Calculated properties

cubic diamond (C), O_C, charge -1, spin 1/2, about Cs symmetry, nucleus: C with 3 C at 1.47 to 1.49 Å, with the most spin by DD-PBE0 on HSE06 geometries → isotropic ¹³C hyperfine coupling a 150 MHz, axial ¹³C hyperfine coupling b (A∥ = a + 2b) 60.2 MHz, net spin on the atom (in its Voronoi cell) 0.502 electrons
3C-SiC [F4̄3m], B_Si, 3C polytype, charge 0, spin 1/2, about C3v symmetry, nucleus: C with 4 Si at 1.89 to 1.90 Å, 2.96 Å from the atom with the most spin, mean of 3 alike by HSE06 → isotropic ¹³C hyperfine coupling a 14.2 MHz, axial ¹³C hyperfine coupling b (A∥ = a + 2b) 4.83 MHz, net spin on the atom (in its Voronoi cell) 0.043 electrons, net s spin on the atom (in its PAW sphere) 0.003 electrons, net p spin on the atom (in its PAW sphere) 0.025 electrons